Computed values

Within SevenNet-l3i5 (machine-learned potential), rhombohedral Fe3Ge2Mn3 (R-3m, no. 166) is found to have a lowest optical phonon at the zone centre (negative if imaginary) of 84.13 cm⁻¹.
MoOSe (P213) was studied in r2SCAN, where its density of states within about 0.4 eV of the Fermi level equals 0.876 states/eV per atom.
rhombohedral Fe2LaO6Ru (R3, no. 146) was studied in SevenNet-l3i5 (machine-learned potential), where its lowest optical phonon at the zone centre (negative if imaginary) equals 99.73 cm⁻¹.
Within PBEsol, trigonal ordered Cd0.5Hg0.5Te (P3m1, no. 156) (uniaxially strained by -3% along [11-20], zero transverse strain) is found to have a lowest optical phonon at the zone centre (negative if imaginary) of 19.88 cm⁻¹.